When Hg₃La (No. 194) is calculated with DFT-PBE, the energy of formation is -0.45 eV per atom.